First-principles data

Within r²SCAN, AlCa<sub>3</sub>Na<sub>3</sub>P<sub>4</sub> in P6<sub>3</sub>mc, hexagonal is found to have an effective LO phonon energy ħω_LO of 36 meV.

Within r2SCAN+rVV10, ZnYCsSe<sub>3</sub> in Cmcm, orthorhombic (evaluated at temperature T = 600 K) is found to have a median group velocity of heat-carrying phonons along the direction of lowest thermal conductivity of 1.1 km/s and a median τ<sub>ph</sub> (heat carriers, lowest-κ direction) of 7.0 ps.

Within HSE06+SOC, electrons in CaB2O(OH)6·2H2O in P-1 is found to have a peak thermoelectric power factor per relaxation time at 300 K of 3.1 ×10¹⁰ W/(m K² s), a peak thermoelectric power factor per relaxation time at 600 K of 8.5 ×10¹⁰ W/(m K² s) and a peak thermoelectric power factor per relaxation time at 900 K of 15 ×10¹⁰ W/(m K² s).

Within r2SCAN+SOC, n-type carriers in V<sub>3</sub>AgO<sub>8</sub> in P2<sub>1</sub>/m, monoclinic (remark: The undoped crystal's own electrons and holes change the coefficient by 10 μV/K or more up to 10¹⁸ per cm³ at 600 K and up to 10¹⁹ at 900 K, and the second set's often at heavier doping and lower temperature too. Those values hang on the gap, and on giving electrons and holes the same relaxation time. r2SCAN usually makes a gap too narrow. HSE06 gives these bands a gap of 2.04 eV) is found to have a peak thermoelectric power factor per relaxation time at 300 K of 12 ×10¹⁰ W/(m K² s), a peak thermoelectric power factor per relaxation time at 600 K of 19 ×10¹⁰ W/(m K² s) and a peak thermoelectric power factor per relaxation time at 900 K of 23 ×10¹⁰ W/(m K² s).

Within HSE06+SOC, SnSrTe<sub>2</sub> in P4/mmm, tetragonal is found to have a Seebeck coefficient S of the undoped material at 300 K of 121 μV K⁻¹, a Seebeck coefficient S of the undoped material at 600 K of 78 μV K⁻¹ and a Seebeck coefficient S of the undoped material at 900 K of 51 μV K⁻¹.

Holes in C<sub>18</sub>H<sub>26</sub>K<sub>2</sub>N<sub>2</sub>O<sub>4</sub>S<sub>4</sub> in P-1, triclinic was studied in r2SCAN+SOC (remark: The holes are so heavy that they may hop rather than move in bands, which the calculation assumes), where its peak thermoelectric power factor per relaxation time at 300 K equals 1.8 ×10¹⁰ W/(m K² s), its peak thermoelectric power factor per relaxation time at 600 K equals 1.7 ×10¹⁰ W/(m K² s) and its peak thermoelectric power factor per relaxation time at 900 K equals 1.5 ×10¹⁰ W/(m K² s).

Holes in Al<sub>4</sub>SbAs<sub>3</sub> in P-43m, cubic was studied in r2SCAN+SOC (remark: The undoped crystal's own electrons and holes change the coefficient by 10 μV/K or more up to 10¹⁸ per cm³ at 900 K, and the second set's often at heavier doping and lower temperature too. Those values hang on the gap, and on giving electrons and holes the same relaxation time. r2SCAN usually makes a gap too narrow. HSE06 gives these bands a gap of 1.21 eV), where its thermopower at 300 K for a doping level of 1e+18 cm⁻³ equals 471 μV K⁻¹, its thermopower at 300 K for a doping level of 1e+19 cm⁻³ equals 277 μV K⁻¹, its thermopower at 300 K for a doping level of 1e+20 cm⁻³ equals 117 μV K⁻¹ and its thermopower at 300 K for a doping level of 1e+21 cm⁻³ equals 43 μV K⁻¹.

Within r2SCAN+U, tapiolite iron(II) tantalate is found to have an α<sub>a</sub> (300 K) of 4.0 ppm/K, an α<sub>b</sub> (300 K) of 4.0 ppm/K and an α<sub>c</sub>(300 K) of 7.1 ppm/K.